Calculated properties

Calculations on substitutional Si on the Ga site at the As-core undissociated 60° dislocation in cubic GaAs [F-43m] (Burgers vector 1/2⟨110⟩, line along ⟨110⟩, glide plane (111), core structure: glide set, with a 5/7 ring and a single period, one defect per 16.0 Å of line) with DFT-r2SCAN (remark: this method missed its lab check in Si; includes the potential of a charged line, which depends on the cell) yield an E_b to the dislocation (q = +1, E_b > 0 attractive) of 0.52 eV.
Calculations on Li interstitial at the interstitial-type Frank partial dislocation in cubic Si [Fd-3m] (Burgers vector 1/3⟨111⟩, line along ⟨110⟩, fault plane (111), core structure: 5/7 ring, with every atom fourfold, one defect per 15.4 Å of line) with HSE06 on r²SCAN geometries (remark: the same calculation in r2SCAN missed its lab check) yield an E_b to the dislocation (q = +1, E_b > 0 attractive) of 0.29 eV.
With HSE06 on r²SCAN geometries, we obtain for C_In substitutional defect at a 90° Shockley partial with In core in cubic InP [F-43m] (Burgers vector 1/6⟨112⟩, line along ⟨110⟩, glide plane (111), core structure: glide set, with the double-period reconstruction, one defect per 16.7 Å of line) (remark: the same calculation in r2SCAN missed its lab check in Si; the core shifts or is rebuilt, so it depends on the defects' spacing) an E_b to the dislocation (q = 0, E_b > 0 attractive) of 1.55 eV.
With DFT-r2SCAN, we obtain for interstitial N at the C core of the basal 90° Shockley partial in SiC [P63mc] (4H polytype, Burgers vector 1/3⟨1-100⟩, line along ⟨11-20⟩, glide plane (0001), core structure: glide set, with the double-period reconstruction, one defect per 12.3 Å of line) (remark: this method missed its lab check in Si) a defect–dislocation binding energy at E_F = E_V + 0.48 eV, positive for attraction of 4.60 eV and a defect–dislocation binding energy at E_F = E_V + 2.4 eV, positive for attraction of 3.81 eV.
Calculations on Au on Pt's site at the 1/2⟨110⟩ 60° dislocation in Pt [Fm-3m] (Burgers vector 1/2⟨110⟩, line along ⟨110⟩, glide plane (111), one defect per 8.3 Å of line) with r²SCAN on PBEsol geometries (remark: this method missed its lab check in other metals) yield a segregation energy to the dislocation, sign chosen so that positive means attraction of 0.27 eV.
Calculations on C on N's site at the threading mixed (a+c) dislocation in AlN [P63mc] (Burgers vector 1/3⟨11-23⟩, line along [0001], glide plane (1-100), lowest core structure found, one defect per 10.0 Å of line) with DFT-r2SCAN (remark: this method missed its lab check in Si; may not be converged with the cell's size) yield a defect–dislocation binding energy at E_F = E_V + 0.9 eV, positive for attraction of 2.62 eV and a defect–dislocation binding energy at E_F = E_V + 3.58 eV, positive for attraction of 1.08 eV.
With HSE06 on r²SCAN geometries, we obtain for perfect 60° dislocation with an interstitial H at its core, in cubic C [Fd-3m] (Burgers vector 1/2⟨110⟩, line along ⟨110⟩, glide plane (111), core structure: glide set, with a 5/7 ring and its core atoms paired along the line, one defect per 10.1 Å of line) (remark: the same calculation in r2SCAN missed its lab check in Si) an E_b to the dislocation (q = 0, E_b > 0 attractive) of 4.14 eV, an E_b to the dislocation (q = +1, E_b > 0 attractive) of 3.18 eV and an E_b to the dislocation (q = -1, E_b > 0 attractive) of 5.09 eV.
Calculations on 30° Shockley partial dislocation with an Fe interstitial in cubic Ge [Fd-3m] (Burgers vector 1/6⟨112⟩, line along ⟨110⟩, glide plane (111), core structure: glide set, with its core atoms paired along the line, one defect per 16.1 Å of line) with DFT-r2SCAN (remark: this method missed its lab check in Si) yield a defect–dislocation binding energy at E_F = E_V + 0.09 eV, positive for attraction of 0.55 eV and a defect–dislocation binding energy at E_F = E_V + 0.23 eV, positive for attraction of 0.69 eV.
With dielectric-dependent r²SCAN hybrid on r²SCAN geometries, we obtain for fluorine on the nitrogen sublattice at a threading screw dislocation with b = [0001] in hexagonal GaN [P63mc] (Burgers vector [0001], line along [0001], lowest core structure found, one defect per 10.4 Å of line) (remark: the same calculation in r2SCAN missed its lab check in Si) an E_b to the dislocation (q = +2, E_b > 0 attractive) of 2.45 eV.
Calculations on Ti solute substituting for Au at the 60° dislocation with Burgers vector 1/2⟨110⟩ in cubic Au [Fm-3m] (Burgers vector 1/2⟨110⟩, line along ⟨110⟩, glide plane (111), one defect per 8.7 Å of line) with RPBE on PBEsol geometries (remark: the same calculation in r2SCAN missed its lab check in other metals; only the best place tried, as it's hardly bound or is repelled) yield a segregation energy to the dislocation, sign chosen so that positive means attraction of -0.06 eV.
With r²SCAN on PBEsol geometries, we obtain for Ga on Ta's site at the 1/2⟨111⟩ screw dislocation in Ta [Im-3m] (Burgers vector 1/2⟨111⟩, line along ⟨111⟩, one defect per 8.5 Å of line) (remark: this method missed its lab check) a segregation energy to the dislocation, sign chosen so that positive means attraction of 0.35 eV.
With DFT-r2SCAN, we obtain for S on Sb's site at the Sb core of the 90° Shockley partial in GaSb [F-43m] (Burgers vector 1/6⟨112⟩, line along ⟨110⟩, glide plane (111), core structure: glide set, with the double-period reconstruction, one defect per 17.3 Å of line) (remark: this method missed its lab check in Si; includes the potential of a charged line, which depends on the cell) a defect–dislocation binding energy at E_F = E_V + 0.07 eV, positive for attraction of 0.80 eV and a defect–dislocation binding energy at E_F = E_V + 0.35 eV, positive for attraction of 1.50 eV.
Calculations on silicon replacing phosphorus at the gallium core of the Lomer edge dislocation in cubic GaP [F-43m] (Burgers vector 1/2⟨110⟩, line along ⟨110⟩, glide plane (001), core structure: 5/7 ring, one defect per 15.4 Å of line) with HSE06 on r²SCAN geometries (remark: the same calculation in r2SCAN missed its lab check in Si; includes the potential of a charged line, which depends on the cell; the crystal between the cell's cores is strongly sheared) yield a defect–dislocation binding energy at E_F = E_V + 0.5 eV, positive for attraction of 0.98 eV and a defect–dislocation binding energy at E_F = E_V + 1.59 eV, positive for attraction of 0.55 eV.